Computed values

Y$_5$Sc$_3$As$_8$ (R$\bar{3}$m) | r2SCAN | enthalpy of formation: -1.7 eV atom⁻¹
Sm$_2$Fe$_{12}$P$_7$ (P$\bar{6}$) | r2SCAN | enthalpy of formation: -0.5 eV atom⁻¹